* beta-trisilicon tetranitride, C_i center, charge -2, C1 symmetry, atom: the defect's C, with 1 N and 3 Si as neighbours: HSE06 at r2SCAN's lattice highest single-atom vibrational wavenumber with all other atoms frozen 932 cm^-1